{"compound": "carbon-doped oxide (SiCOH) with two CH3 for every three Si (amorphous Si27C18O45H54 model)", "system": "reaction Si-O + H2O → Si-OH + H-O of one molecule with one Si-O bond, for cleavage of one 1.63 Å bond selected for a low transition-state energy, where the attacked Si has 4 O neighbors and the departing O has 2 Si neighbors, with an Si–O–Si angle of 126°", "method": "transition-state theory on r²SCAN+rVV10", "remark": "not checked against measurements; the glass is a bond-switching model; no tunnelling or back reaction", "log10 of the pre-exponential factor in s⁻¹ at 900 °C, including the zero-point contribution": 11.8}